Simulation summary

LDA predicts that a neutral Se vacancy defect in MoSSe in Pmma, No. 51 (24-atom supercell, referenced to the pure elements) (remark: doubtful: it includes the strain energy of another functional's geometry) has an energy of formation of 3.2 eV.